r²SCAN+rVV10 run on NaOH·H₂O (Pmm2, No. 25) finished: formation energy = -1.2 eV per atom [experimental value: NaOH(H2O) (Pbca): formation enthalpy = -732.7 kJ/mol (298 K)]
GGA-PBE run on Rh₇Sc₄P₆ (Im3̄m, No. 229) finished: formation energy = -1.1 eV per atom
r²SCAN run on InNi₄Ce (F4̄3m, No. 216) finished: formation energy = -0.3 eV per atom
r²SCAN run on BiPbO₂F (P4/nmm, No. 129) finished: formation energy = -1.6 eV per atom
r²SCAN run on AgTlO₂F₂ (P1̄, No. 2) finished: formation energy = -0.9 eV per atom
r²SCAN+rVV10 run on Cr₂Fe₂Ag₄O₁₁ (P321, No. 150) finished: formation energy = -1.2 eV per atom
r²SCAN+rVV10 run on HfTlO₂F (Pnma, No. 62) finished: formation energy = -3.0 eV per atom
r²SCAN run on NbO2F (P3121) finished: formation energy = -3.1 eV per atom
r²SCAN+U run on FeMgO₂ (I4₁/amd, No. 141) finished: formation energy = -2.2 eV per atom
r²SCAN+rVV10 run on Tl2CoBr4 (P21/m) finished: formation energy = -0.8 eV per atom
r²SCAN+rVV10 run on PbLa2S4 (I-42d) finished: formation energy = -2.0 eV per atom
LDA run on CuLaP (P6̄m2, No. 187) finished: formation energy = -1.0 eV per atom
HSE06+D3 run on AuSCl (P2₁/m, No. 11) finished: formation energy = -0.1 eV per atom
r²SCAN run on NiCo₂Mn₃As₃ (Amm2, No. 38) finished: formation energy = -0.3 eV per atom
r²SCAN run on AgGdLaSbTe₂ (Cmcm, No. 63) finished: formation energy = -1.3 eV per atom
r²SCAN+U run on VCrF₄ (C2/m, No. 12) finished: formation energy = -2.8 eV per atom
GGA-PBE run on K₄Cs₃AsTe₂ (P6₃/mmc, No. 194) finished: formation energy = -0.7 eV per atom
r²SCAN run on Be₄Ni₅ThSi₄ (I4/mcm, No. 140) finished: formation energy = -0.5 eV per atom
r²SCAN+U+rVV10 run on VCr₂O₆ (P2₁, No. 4) finished: formation energy = -2.2 eV per atom
r²SCAN run on V₂PO₄F (I4₁/amd, No. 141) finished: formation energy = -2.6 eV per atom
r²SCAN+U run on molybdenum(IV) fluoride (Cmmm, No. 65) finished: formation energy = -2.6 eV per atom
r²SCAN+D4 run on Zn₂Sc₂C₅N₁₀ (C2/m, No. 12) finished: formation energy = -0.5 eV per atom
r²SCAN run on LaIrH6 (R-3m) finished: formation energy = -0.5 eV per atom
r²SCAN+U run on Co₅La₆TeO₁₈ (P2₁/c, No. 14) finished: formation energy = -2.6 eV per atom